Calculated properties

PET-MAD-S 1.6 (machine-learned potential) run on Zn2ZrY (Fm-3m) finished: softest optical mode frequency at q = 0 (negative if unstable) = 123.8 cm⁻¹
DFT-r2SCAN run on PdGa3Sn (P21/m), (010) surface, 7.8 Å film finished: vacuum work function = 4.29 eV
DD-r2SCANH run on Pt2SnHfS8 (Cm) finished: theoretical largest Eg near the Fermi energy = 1.591 eV, theoretical E_LUMO − E_HOMO = 1.591 eV
PET-OMat-S (machine-learned potential) run on Ac2Li6AsP3 (Cm) finished: B0 = 52 GPa